Formula & Space group & System & Functional & Remark & Result \\
\hline
Fe₃O₅Sr₂ & Cmmm, orthorhombic & lattice fixed to that of Sr₂Cu₃O₅ & GGA-PBEsol & - & DOS within ~0.2 eV of E_F 0.614 states/eV per atom; spin polarisation of the electronic states near the Fermi level -61.86 %; maximum local spin moment 3.000 μB \\
SrGeBr6 & Fm-3m & - & r²SCAN & - & VRH shear modulus G 6.32 GPa; E_VRH 17.18 GPa; C11 50.89 GPa; C12 4.99 GPa; C44 1.58 GPa \\
CNNbW & P3m1, trigonal & - & LAK & - & mean atomic volume 11.1 Å³/atom \\
MnNi₇ & Fm-3m, cubic & - & OFR2 & - & DOS within ~0.2 eV of E_F 1.042 states/eV per atom; spin polarisation of the electronic states near the Fermi level -62.30 %; maximum local spin moment 3.349 μB \\
C₇H₇Cl₂CuN₇ & P-1, triclinic & at a pressure of 3 GPa & HSE06+D3(BJ) & - & magnetic moment per atom 0.04 Bohr magnetons per atom \\
ordered Mg₀.₄Cd₀.₂Zn₀.₄Se & I-4m2, tetragonal & - & GGA-PBEsol & - & mean atomic volume 25.0 Å³/atom \\
FePd8Cu2 & C2/m & +2% biaxial strain in the (001) plane & EAM (force field) & - & energy relative to the unstrained structure 7.679 meV/atom; ⟨σ_∥⟩ (tension positive) 4.210 GPa \\
C20H20S2 & P-1 & - & GW (G0W0@HSE06) & - & calculated energy gap 4.84 eV \\
CdSbSe2Cl & C2/m & on the lattice of CdSbS2Cl & HSE & - & elastic Debye temperature θ_D 210.2 K \\
LiNi4Sb2 & R-3m & - & HISS & doubtful: it relaxed to a cell whose proportions differ from the given one's by over 8% & DOS within ~0.2 eV of E_F 0.374 states/eV per atom \\
Cd₆Zn & R-3, rhombohedral & - & r²SCAN & - & mean atomic volume 21.5 Å³/atom \\
PSF3 & Pmn21 & at 4 GPa & DD-r2SCANH & - & calculated energy gap 8.36 eV \\
V3In & Cmcm & on the lattice of V3Al & GGA-PBEsol & - & DOS within ~0.2 eV of E_F 0.775 states/eV per atom; VRH shear modulus G 80.09 GPa; E_VRH 215.9 GPa; Poisson's ratio from the Hill-averaged bulk and shear moduli 0.348; polycrystalline longitudinal sound velocity 6.447 km s⁻¹; aggregate shear-wave velocity V_S 3.114 km s⁻¹ \\
BiIn₂S₄ & Imma, orthorhombic & +1.5% strain applied along the [010] axis & r²SCAN & - & mean atomic volume 26.0 Å³/atom \\
Y2NiAl4Ge2 & I4/mmm & -3.6% biaxial strain in the (110) plane, other dimensions held & GGA-PBEsol & - & calculated energy gap 0.00 eV \\
MnNi6Zn & P-6m2 & -2.4% uniaxial strain along [1-100] & MACE-MPA-0 (machine-learned potential) & - & mean atomic volume 11.4 Å³/atom \\
ordered In₀.₈₇₅Ga₀.₁₂₅Se₀.₅S₀.₅ & P3m1, trigonal & - & r2SCAN+D3(BJ) & - & mean atomic volume 27.4 Å³/atom \\
Co₆Si₆Zr & P6/mmm, hexagonal & - & PBEsol+SOC & - & DOS within ~0.4 eV of E_F 0.645 states/eV per atom \\
AlGeMn₂Rh₂Ti₂ & P-4m2, tetragonal & - & GGA-PBEsol & - & DOS within ~0.2 eV of E_F 0.856 states/eV per atom; spin polarisation of the electronic states near the Fermi level -61.20 %; maximum local spin moment 0.435 μB \\
Al₄Cu₂NbW & C2, monoclinic & - & r²SCAN & - & mean atomic volume 14.6 Å³/atom \\
Ag₄BaY & F-43m, cubic & - & PET-OMAD-S (machine-learned potential) & - & K_0 59 GPa \\
Mn₂N & P-31m, trigonal & ↑↑ spin arrangement & PBEsol+SOC & - & magnetic moment per atom 1.18 Bohr magnetons per atom \\
AuBiPb & P3m1, trigonal & biaxial ε_∥ = -1%, (0001) plane & PET-OMat-S (machine-learned potential) & - & mean atomic volume 30.3 Å³/atom \\
HfNNb & P4/nmm, tetragonal & - & mBEEF & - & mean atomic volume 13.7 Å³/atom \\